Computed values

When the (10-10) surface of β-Si3N4 bearing 4.5 NH2 and 4.5 NH per nm², after 4.5 NH2 per nm² were replaced by Cl (surface unit cell of 1.32 nm²) is calculated with r2SCAN+rVV10 (remark: from a provisional projection), the mean Cl-Si ICOHP (added Cl bonded to 1 Si) is -7.53 eV and the mean Cl-Si bond order ICOBI (added Cl bonded to 1 Si) is 0.85.